Computed values

We ran r²SCAN on hcp cobalt and found that its DOS near E_F (about ±0.2 eV) is 0.773 states/eV per atom, its spin polarization near E_F is -68.76 % and its max. atomic spin moment m_s is 1.934 μ_B. As measured, Co (P63/mmc) has an ordered moment of 1.72 μB (for Co, 0 K, neutron diffraction). We ran BLYP on hexagonal Mn2SeTe (space group P-6m2, #187) (+1% biaxial strain in the (11-20) plane) (remark: doubtful) and found that its DOS near E_F (about ±0.2 eV) is 0.101 states/eV per atom. When hexagonal ScAuGe (space group P63mc, #186) (at 15 GPa) is calculated with GGA-PBEsol (remark: doubtful), the DOS near E_F (about ±0.2 eV) is 0.194 states/eV per atom. We ran DFT-LDA on a 2D sheet of MoReS4 and found that its DOS near E_F (about ±0.2 eV) is 0.490 states/eV per atom. We ran GGA-PBEsol on a 2D sheet of NbW2S6 (-1.2% uniaxial strain along a shortest lattice vector) and found that its DOS near E_F (about ±0.2 eV) is 0.381 states/eV per atom. We ran GGA-PBE on CrC (space group P-6m2) (on the lattice of WC) and found that its DOS near E_F (about ±0.2 eV) is 0.454 states/eV per atom, its Fermi velocity averaged over the Fermi surface is 2.730 10⁵ m/s and its max. atomic spin moment m_s is 0.000 μ_B. We ran SCAN on SnHgSeTe (space group Pmm2) and found that its DOS near E_F (about ±0.2 eV) is 0.208 states/eV per atom and its Fermi velocity averaged over the Fermi surface is 7.209 10⁵ m/s. We ran PW91 on L12 Pt3Zn (space group Pm-3m, #221) and found that its DOS near E_F (about ±0.2 eV) is 0.988 states/eV per atom.